DFT results

orthorhombic Si2CSn in Pmm2, orthorhombic, at 2.5 GPa / DFT-PBE / average DOS within approximately ±0.2 eV of the Fermi level 0.243 states/eV per atom / average vF 8.746 10⁵ m/s
monoclinic LaCuSTe in P21/c, monoclinic, (010) plane strained biaxially by +0.75% / DFT (r2SCAN) / average electron effective mass 0.39 mₑ
orthorhombic GaAl5As6 in Pmm2, orthorhombic, (001) plane strained biaxially by -3% / DFT-PBE / cell parameter a 3.935 Å / cell length b 11.81 Å / lattice constant c 5.884 Å / ρ_calc 3.972 g/cm3 / average nearest-neighbor distance 2.456 Å / minimum distance from As to its nearest neighbors 2.455 Å
monoclinic K2La2SiC3O12 in Pm, monoclinic, (001) plane strained biaxially by +2.25% / PET-OMat-S (machine-learned potential) / mean atomic volume 14.9 Å3/atom
trigonal CaCd2Sb2 in P-3m1, trigonal, cell parameters taken from CaMn2Sb2 / DFT (r2SCAN) / min. optical phonon freq. at Γ (imag. as negative) 54.97 cm-1
trigonal Pb6O in P-31c, trigonal, -3% (0001) biaxial strain, out-of-plane dimension fixed / PW91 / average DOS within approximately ±0.4 eV of the Fermi level 0.431 states/eV per atom
MgHgO2 in P3m1 / MACE-MPA-0 (machine-learned potential) (remark: without LO-TO splitting) / highest Γ-point phonon frequency 569 cm-1
Ti4IrAu3 in P4/mmm / DFT-PBE / average DOS within approximately ±0.2 eV of the Fermi level 1.407 states/eV per atom
beta-In2Se3 in R-3m, rhombohedral / DFT (LDA) / formation energy -0.50 eV/atom [measured: In2Se3 (phase not stated): formation enthalpy = -82 kcal/mol (298 K)]
Ta4WZr2C7 in Cm / PET-MAD-S 1.6 (machine-learned potential) (remark: without LO-TO splitting) / highest Γ-point phonon frequency 639 cm-1
orthorhombic Sc2AlN3 in Immm, orthorhombic / DFT-PBEsol (remark: doubtful) / average electron effective mass 0.31 mₑ
monoclinic Sn5SbAs6 in Cm, monoclinic, (100) plane strained biaxially by +1% / SCAN / theoretical band gap Eg 0.00 eV